First-principles data

1. Ti2CN (P4/mmm): DFT (PBE) density of states within about 0.4 eV of the Fermi energy 0.306 states/eV per atom